* (NH2 + H)/AlN(10-10) at full coverage (one NH2 atop each surface Al, one H atop each surface N), band of the Al-N stretch of NH2 bonded to Al (one mode per cell) at the reacting site after the step N-H* + Hf(NEtMe)4 → N-Hf(NEtMe)3* + HNEtMe, 0.9 nm² per periodic cell: r2SCAN+rVV10 (remark: the product may have lower forms) mean bond distance of the stretching bonds 1.825 Å
* (0001) surface of β-Si3N4 bearing 6.0 NH2 and 6.0 NH per square nanometer, band of the N-H stretch of hydrogen-bonded NH bonded to two Si (the higher in wavenumber of 2 such; one mode per cell) at the reacting site after the step N-H* + SiHCl3 → N-SiHCl2* + HCl, 1.5 nm² per periodic cell: rev-vdW-DF2 (remark: the product may have lower forms) mean bond distance of the stretching bonds 1.037 Å
* bare InAs(110) surface with no adsorbates, band of the As-Si stretch of Si bonded to As and three C (one mode per cell) at the reacting site after the step SiMe3(NMe2) → SiMe3* + NMe2*, 1.6 nm² per periodic cell: r2SCAN+rVV10 (remark: the product may have lower forms) mean bond distance of the stretching bonds 2.368 Å, Cartesian IFC between the bonded atoms in the bond direction 7.3 eV/Å², band composition (share of the assigned motion) 74 %
* amorphous SiO2 with 4.1 OH per nm², band of the Si-O stretch of OH bonded to Si (mixed with the bend of OH bonded to Si; motion of the slab's own bonds; the lower in wavenumber of 2 such; one mode per cell) at the reacting site before the step O-H* + (O)2MoCl3* → (O)3MoCl2* + HCl (earlier: MoCl5 binds at O-H and loses Cl as HCl, then the grafted group loses Cl as HCl to another O-H), 1.5 nm² cell: r2SCAN+rVV10 (remark: one small patch, and a learned potential made the glass) mean bond distance of the stretching bonds 1.630 Å
* pristine Ru(0001) slab, band of the C-H stretch of CH3 bonded to C (the higher in wavenumber of 2 such; one mode per cell) at the reacting site after the step AlMe2(OiPr) → AlMe(OiPr)* + Me*, 1.0 nm² per periodic cell: PBEsol (remark: the product may have lower forms) mean bond distance of the stretching bonds 1.104 Å
* hydroxylated monoclinic HfO2(001), with 7.6 bridging OH per nm², band of the O-H stretch of OH bonded to two Hf (the higher in wavenumber of 2 such; one mode per cell) at the reacting site after the step O-H* + O-MoO2Cl* → (O)2MoO2* + HCl (earlier: MoO2Cl2 binds at O-H and loses Cl as HCl), 1.1 nm² cell: rev-vdW-DF2 (remark: the product may have lower forms) mean bond distance of the stretching bonds 0.969 Å
* pristine Cu(111) slab, band of the symmetric Ru-C stretch of CH bonded to two C and Ru (one mode per cell) at the reacting site after the step RuCp2 → Ru(C5H5)* + C5H5*, 0.9 nm² per periodic cell: r2SCAN+rVV10 (remark: the product may have lower forms) mean bond distance of the stretching bonds 2.157 Å, Cartesian IFC between the bonded atoms in the bond direction 6.7 eV/Å²
* Si(100)-(2×1), with one H on each dimer atom, band of the symmetric C-H stretch of CH2 bonded to C and N (3 modes per cell) at the reacting site after the step Si-H* + Hf(NEt2)4 → Si-Hf(NEt2)3* + HNEt2, 1.2 nm² cell: rev-vdW-DF2 (remark: the product may have lower forms) mean bond distance of the stretching bonds 1.113 Å